First-principles data

SOGGA run on Ti3Cu4 (space group I4/mmm), -1.5% uniaxial strain along [110] finished: magnetic moment = 0.05 μB per atom